Calculated properties

scandium(I) chloride [R-3m, No. 166]
functional: r2SCAN+rVV10
real permittivity ε′ at 633 nm: 6.6
Im(ε) at 633 nm: 7.9

CsZr2Br9 [P2/c, No. 13]
functional: r2SCAN+rVV10
cell volume per atom: 33.3 Å³ per atom

DyNiBi [F-43m, No. 216]
functional: DFT (r2SCAN)
shear modulus μ: 56.1 GPa
Young's modulus: 139 GPa
Poisson's ratio: 0.24
density ρ: 10.8 g/cm^3
bulk modulus: 90.1 GPa
Ranganathan–Ostoja-Starzewski anisotropy index: 0.23

Dy(IO3)3·2H2O [P-1, No. 2]
functional: r2SCAN+rVV10
in-plane effective electron mass m*_e,∥: 2.0 m_0
density-of-states mass of conduction electrons: 2.2 m_0
N_c at 300 K: 8.2e+19 cm⁻³
energy distance from the lowest conduction band to the next: 0.23 eV
m_h*: 6.7 m_0
effective mass of holes within the layers: 5.5 m_0

CsCmO3 [Pm-3m, No. 221]
functional: DFT (r2SCAN)
ε_2^inter(3 eV): 1.4
ε_2^inter(5 eV): 1.3

La3NiGaS7 [P63]
functional: r2SCAN shifted to the HSE06 gap
threshold energy for direct absorption of 1 per micrometer: 3.06 eV
theoretical absorption onset energy minus bandgap: 0.14 eV
threshold energy for direct absorption of 10 per micrometer: 3.13 eV
α_dir(589 nm): 0.00 per μm
limiting efficiency of a 0.5-micrometre-thick solar cell based on the direct absorption spectrum: 3.6 %

YZrIr4 [F-43m], 193Ir Mössbauer spectrum
functional: DFT (r2SCAN)
isomer shift (IS) at the Ir site relative to Ir metal: 1.00 mm/s

RbNiCr2O8 [P-3]
functional: hybrid DFT (HSE06)
theoretical band gap E_g: 1.97 eV